compound & space group & case & method & remark & result & expt. \\
\hline
AlIn & Amm2 & - & HSE06 & - & calculated band gap 0.0 eV & - \\
Mn$_{3}$GaVSe$_{8}$ & R3m & (0001) plane strained biaxially by +1%, remaining dimensions unchanged & r2SCAN & doubtful & density of states within about 0.4 eV of the Fermi level 0.314 states/eV per atom; spin polarisation near the Fermi level 31.03 %; largest spin moment on one atom 3.046 μB & - \\
CeAs$_{5}$ & P2$_{1}$/m & under an applied pressure of 3 GPa & HSE06 & doubtful & spin polarisation near the Fermi level 6.87 % & - \\
FeTeCl7 & P1 & - & rev-vdW-DF2 & doubtful & mean electron effective mass 7.24 electron masses & - \\
Eu2BiSb2 & Immm & at 0.5 GPa & N12 & - & calculated band gap 0.0 eV & - \\
GeSnSeTe & P6$_{3}$mc & - & LDA & - & mean electron effective mass 0.30 electron masses & - \\
Cd$_{3}$MgZn$_{2}$Se$_{5}$Te & Cm & under +0.75% shear between [100] and [010] & PBEsol & - & calculated band gap 0.9 eV & - \\
CH$_{3}$Cl & P2$_{1}$/c & under an applied pressure of 4 GPa & r²SCAN+D3(BJ) & without LO-TO splitting & highest zone-center phonon frequency 3224 cm⁻¹ & - \\
CrPt$_{2}$Sn & Fm$\bar{3}$m & - & MACE-MPA-0 (machine-learned potential) & not the ground state & lowest optical phonon at the zone centre (negative if imaginary) 48.67 cm⁻¹ & - \\
CoNiAs & F$\bar{4}$3m & - & HSEsol & - & mean Fermi velocity 4.844 10⁵ m/s & - \\
Hg$_{4}$Se$_{3}$Te & R3m & biaxial ε$_{∥}$ = -1%, (0001) plane & OFR2 & - & calculated band gap 0.0 eV & - \\
InAlPSb & P3m1 & - & r2SCAN & - & volume 28 Å³ per atom & - \\
Pt$_{2}$Sn & P6$_{3}$/mmc & - & r2SCAN & - & volume 17 Å³ per atom & - \\
MoRuCo & Amm2 & - & MGGAC & - & calculated band gap 0.0 eV & - \\
CuAgP$_{2}$O$_{4}$ & P1 & - & GW (G0W0@PBEsol) & - & calculated smallest direct gap 4.382 eV & - \\
Sc$_{4}$Co$_{3}$ & R$\bar{3}$m & - & HSE06 & - & lowest optical phonon at the zone centre (negative if imaginary) 135.5 cm⁻¹ & - \\
2H-gallium arsenide & - & under +1.8% shear between [0001] and [1$\bar{1}$00] & PBEsol & - & hole mass (harmonic mean over directions) 0.071 m_e; median energy of the optical transitions 3.538 eV; energy relative to the unstrained cell 0.776 meV/atom; shear stress 0.600 GPa & unstrained GaAs (phase not stated): hole mass 0.082 m_e (4 K) \\
Ba$_{3}$Sr$_{5}$Ti$_{8}$O$_{24}$ & P4/mmm & biaxial ε$_{∥}$ = +3%, (110) plane & PBEsol & doubtful: the cell may not be fully relaxed & calculated smallest direct gap 1.565 eV & - \\
NbCrIr6 & P4/mmm & - & SevenNet-l3i5 (machine-learned potential) & without LO-TO splitting & highest zone-center phonon frequency 249 cm⁻¹ & - \\
Mg3Pd4Al2 & P-3m1 & - & PET-MAD-S 1.6 (machine-learned potential) & - & lowest optical phonon at the zone centre (negative if imaginary) 78.73 cm⁻¹ & - \\
Ti2AlC MAX phase & P63/mmc & - & OFR2 & - & volume 14 Å³ per atom & - \\
thiogallate-type cadmium aluminum selenide & - & biaxial ε$_{∥}$ = -0.8%, (001) plane & r2SCAN & - & lattice constant a 5.774 Å; lattice constant c 10.86 Å; density 4.423 g/cm³; mean distance to the nearest neighbour 2.434 Å; shortest distance from Al to its first shell of neighbours 2.397 Å; longest distance from Al to its first shell of neighbours 2.398 Å & unstrained CdAl2Se4 (defect chalcopyrite, I-4): a = 5.747, c = 10.68 Å (298 K), density 4.54 g/cm³ \\
AgCu$_{3}$Al$_{3}$ & R3m & - & SevenNet-l3i5 (machine-learned potential) & - & shear modulus (Hill average) 33.88 GPa; Young's modulus (Hill average) 93.09 GPa; elastic constant C11 162.5 GPa; elastic constant C12 99.45 GPa; elastic constant C13 100.4 GPa; elastic constant C33 182.7 GPa & - \\
Ni$_{4}$AgCu & Amm2 & - & r2SCAN & - & density of states within about 0.2 eV of the Fermi level 1.068 states/eV per atom; spin polarisation near the Fermi level -70.91 %; shear modulus (Hill average) 53.75 GPa; Young's modulus (Hill average) 145.8 GPa; largest spin moment on one atom 0.677 μB; Poisson's ratio (Hill average) 0.357 & - \\
CdZn$_{4}$S$_{2}$Se$_{3}$ & Imm2 & (100) plane strained biaxially by -3%, remaining dimensions unchanged & r2SCAN & doubtful: two programs disagree under PBEsol & energy relative to the unstrained cell 21.15 meV/atom & - \\
C$_{6}$H$_{14}$N$_{4}$O$_{6}$ & P2$_{1}$/c & - & HSE06+D3 & - & calculated band gap 4.7 eV & - \\
Sc2Sn3 & Immm & - & optPBE-vdW & - & density of states within about 0.2 eV of the Fermi level 0.602 states/eV per atom & - \\
Ba$_{2}$Ti$_{2}$O$_{5}$ & Pmmm & - & MACE-MPA-0 (machine-learned potential) & - & shear modulus (Hill average) 76.72 GPa; Young's modulus (Hill average) 191.9 GPa; Poisson's ratio (Hill average) 0.251; longitudinal speed of sound in a polycrystal 6.403 km/s; transverse speed of sound in a polycrystal 3.694 km/s; elastic Debye temperature 497.6 K & - \\
Sr2RuMnO6 & P4/mbm & - & CHGNet 0.3.0 (machine-learned potential) & - & volume 12 Å³ per atom & - \\
PbLa2Nb2O9 & I4/mmm & on the lattice of BaLa2Nb2O9 & HSE06 & - & calculated band gap 2.7 eV & - \\
YSc$_{2}$SiC & P4/mmm & - & r²SCAN-L & - & formation energy -0.7 eV per atom & - \\
Y$_{2}$SnC & P6$_{3}$/mmc & ε_[11$\bar{2}$0] = -1.2%, uniaxial & PBEsol & - & density of states within about 0.2 eV of the Fermi level 0.399 states/eV per atom; energy relative to the unstrained cell 1.453 meV/atom; uniaxial stress, positive in tension -1.718 GPa & - \\